crystal, symmetry, method, result, experimental value
BiCsF4, P2_1, rev-vdW-DF2, density 5.53 g/cm³, -
Na2LiMg3Sb3, P-6, PBEsol, density 3.53 g/cm³, -
Ti3Ru2CuSb3, Imm2, r2SCAN, density 7.60 g/cm³; energy above competing phases -23 meV/atom; cohesive energy 4.81 eV/atom, -
ScPd5H4, C2, r2SCAN, density 8.93 g/cm³; energy above competing phases 40 meV/atom; cohesive energy 3.75 eV/atom; states at Fermi level 0.20 per eV per atom, -
Al2Pt2Sr, P4/nmm, r2SCAN+rVV10, density 9.04 g/cm³; energy above competing phases 9 meV/atom; cohesive energy 5.36 eV/atom; states at Fermi level 0.48 per eV per atom, -
Mg6NiGe2H6, P-3m1, r2SCAN, density 3.06 g/cm³; energy above competing phases 87 meV/atom; cohesive energy 2.66 eV/atom; states at Fermi level 0.08 per eV per atom, -
FeNiP4, P2_1, r2SCAN+rVV10, density 5.04 g/cm³; energy above competing phases 27 meV/atom; cohesive energy 4.44 eV/atom, -
BiClF2, Cm, vdW-DF-cx, density 5.68 g/cm³; energy above competing phases 82 meV/atom, -
AsGaNa, P4/nmm, r2SCAN, density 3.96 g/cm³; cohesive energy 2.60 eV/atom; states at Fermi level 0.202 per eV per atom, -
Ge3PdY2, P6/mmm, r2SCAN, density 6.74 g/cm³; energy above competing phases 6 meV/atom; cohesive energy 4.88 eV/atom; states at Fermi level 0.33 per eV per atom, -
Rb2GeS3, C2/m, r2SCAN, density 3.03 g/cm³; energy above competing phases -29 meV/atom; cohesive energy 3.49 eV/atom, -
Bi4Au2O9, P-421c, r2SCAN+rVV10, density 10.11 g/cm³; energy above competing phases 16 meV/atom; cohesive energy 3.89 eV/atom, -
Ru2HfAl, Fm-3m, r2SCAN, density 11.20 g/cm³; energy above competing phases 7 meV/atom; states at Fermi level 0.87 per eV per atom, -
CdInGaTe4, I-4, r2SCAN+rVV10, density 5.64 g/cm³; energy above competing phases 6 meV/atom; cohesive energy 2.88 eV/atom, -
As2Ba2MnO2Zn2, I4/mmm, r2SCAN, density 6.13 g/cm³; energy above competing phases 0 meV/atom; cohesive energy 3.96 eV/atom; states at Fermi level 0.05 per eV per atom, -
lithium tetrabromoaluminate (LiAlBr4), Cmcm, LDA, density 3.85 g/cm³, -
CaInZn, P6_3/mmc, r2SCAN, density 5.12 g/cm³; energy above competing phases 22 meV/atom; cohesive energy 2.43 eV/atom; states at Fermi level 0.34 per eV per atom, -
CdH4O4Zn, P-3m1, r2SCAN+rVV10, density 4.65 g/cm³; energy above competing phases 34 meV/atom; cohesive energy 3.57 eV/atom, -
GaSe, P-6m2, rev-vdW-DF2, density 4.94 g/cm³; energy above competing phases -68 meV/atom, "GaSe (hexagonal, layered): density = 5.03 g/cm³"
Tc2Ti3ZnZr2, P4/mmm, r2SCAN, density 7.12 g/cm³; cohesive energy 5.24 eV/atom; states at Fermi level 0.968 per eV per atom, -
beta-strontium disilicide, -, r2SCAN, density 3.49 g/cm³; energy above competing phases 11 meV/atom; cohesive energy 4.12 eV/atom; states at Fermi level 0.28 per eV per atom, "density = 3.51 g/cm³ (α-ThSi2 type, high-pressure high-temperature synthesised form, X-ray diffraction)"
BaCdS2, Cmcm, r2SCAN, density 4.71 g/cm³; cohesive energy 3.86 eV/atom, -
AcSTe3, P4/nmm, vdW-DF-cx, density 7.04 g/cm³; states at Fermi level 0.32 per eV per atom, -
potassium tetraperoxovanadate (K3V(O2)4), I-42m, r2SCAN, density 2.88 g/cm³; energy above competing phases 159 meV/atom; cohesive energy 3.93 eV/atom, -